Simulation summary

Measurements on TiN (Fm-3m) find a work function of 4.7 eV. According to DFT-PBEsol, the (110) surface of rock-salt TiN in Fm-3m (10.5 Å film) has a vacuum work function of 2.92 eV. According to PET-OMat-S (machine-learned potential), the (101) surface of ThCr2Si2-type LaCo2P2 in I4/mmm (3.5 Å film) has an E_surf of 1.25 J/m2.